- GaSc2F9 in P-3m1, -2.4% uniaxial strain along [0001]: HSE06 hybrid DFT computed energy gap 9.04 eV
- Pt4GeTe5 in R-3m: rMS-RPBEl computed energy gap 0.00 eV
- Pd3YbB2 in P6/mmm: r2SCAN-L volume 13.8 Å³/atom
- NbV4Rh in F-43m, +3% uniaxial strain along [001]: v2-sregTM near-Fermi-level density of states (DOS, window half-width ≈ 0.2 eV) 1.299 states/eV per atom